DFT results

- La-doped tetragonal (P42/nmc) ZrO2 with La on 6.25% of cation sites and compensating vacancies on 1.56% of O sites, clamped to the polar phase's (111) plane at +3% biaxial strain, in its own lowest orientation, one quasi-random Zr30La2O63 cell: r2SCAN+rVV10 (remark: the tetragonal cell is distorted, and is tetragonal only on average) mean Born effective charge of La 4.25 e, mean Born effective charge of Zr 5.33 e, mean Born effective charge of O -2.67 e
- La-doped monoclinic HfO2 (P21/c) with La on 6.25% of cation sites and charge-compensating vacancies on 1.56% of O sites, clamped to the polar phase's (111) plane at -3% biaxial strain, in its own lowest orientation, one quasi-random Hf30La2O63 cell: r2SCAN+rVV10 mean Born effective charge of La 4.32 e, mean Born effective charge of Hf 5.14 e, mean Born effective charge of O -2.58 e